DFT results

formula  space group  method  result
Sr2PdCuSb2  No. 187  r2SCAN+rVV10  nearest-neighbour bond length d(Cu–Sb) 2.60 angstrom; nearest-neighbour bond length d(Pd–Sb) 2.60 angstrom; nearest-neighbour bond length d(Sr–Pd) 3.44 angstrom
Ti2FeNiPd2Al2  No. 115  r²SCAN  nearest-neighbour bond length d(Fe–Al) 2.62 angstrom; nearest-neighbour bond length d(Ni–Al) 2.62 angstrom; nearest-neighbour bond length d(Pd–Al) 2.62 angstrom; nearest-neighbour bond length d(Ti–Fe) 2.62 angstrom; nearest-neighbour bond length d(Ti–Pd) 2.62 angstrom
Sc4CuAl3  No. 123  r²SCAN  nearest-neighbour bond length d(Sc–Cu) 2.79 angstrom; nearest-neighbour bond length d(Sc–Al) 2.95 angstrom
Sc2Mn2Si2C  No. 139  r²SCAN  nearest-neighbour bond length d(Mn–C) 1.96 angstrom; nearest-neighbour bond length d(Sc–C) 2.28 angstrom; nearest-neighbour bond length d(Mn–Si) 2.61 angstrom
PdPt5Ga2  No. 55  r²SCAN  nearest-neighbour bond length d(Pt–Ga) 2.74 angstrom; nearest-neighbour bond length d(Pd–Ga) 2.75 angstrom; shortest Pt–Pt bond length 2.75 angstrom
Y3Co2Ga9  No. 71  r²SCAN  shortest Ga–Ga bond length 2.51 angstrom; nearest-neighbour bond length d(Co–Ga) 2.53 angstrom; nearest-neighbour bond length d(Y–Co) 2.93 angstrom; nearest-neighbour bond length d(Y–Ga) 3.02 angstrom
Ba4PtAs  No. 140  r²SCAN  nearest-neighbour bond length d(Ba–Pt) 3.10 angstrom; nearest-neighbour bond length d(Ba–As) 3.41 angstrom
CaYSn2  No. 38  r²SCAN  shortest Sn–Sn bond length 2.96 angstrom; nearest-neighbour bond length d(Ca–Sn) 3.14 angstrom; nearest-neighbour bond length d(Y–Sn) 3.20 angstrom